Within r²SCAN, FeRu2Ir6 (C2/m) is found to have a size of the spin moment per iron atom with spin-orbit interaction included of 3.07 Bohr magnetons.
YZrPd2 (P4/mmm) was studied in r²SCAN, where its interband ε_2 at 0.5 eV equals 51, its interband ε_2 at 0.75 eV equals 24, its interband ε_2 at 1 eV equals 17, its interband ε_2 at 1.25 eV equals 16, its interband ε_2 at 1.5 eV equals 15 and its interband ε_2 at 2 eV equals 12.
Within HSE06, Ba4YPd3O12 (R-3m) is found to have a theoretical band gap of 0.00 eV.
Within r²SCAN, Ca2Ir3PdSi4 (P-4m2) is found to have a worst-axis resistivity scaling figure of merit ρ_0 × λ of 29.3 ×10⁻¹⁶ Ω m².
Within r²SCAN+U+rVV10, TlMn2InCl6 (C2/c) is found to have an indium 5s band centre (filled states only, valence band top at zero) of -1.87 eV, an In 5p orbital occupancy per atom of 0.8, a Cl 3p orbital occupancy per atom of 5.6 and a chlorine 3p band centre (filled states only, valence band top at zero) of -2.92 eV.
Within r²SCAN, HoMnSi (Pnma) is found to have a nearest-neighbour bond length d(Mn–Si) of 2.54 Å and a nearest-neighbour bond length d(Ho–Si) of 2.95 Å.
Ti4Co2In5 (P2/m) was studied in r²SCAN, where its average Bader volume of Ti equals 11.7 Å^3, its average Bader volume of Co equals 16.5 Å^3 and its average Bader volume of In equals 23.6 Å^3.
Sr3Th3PuN8 (R-3m) was studied in HSE06, where its theoretical band gap equals 1.71 eV.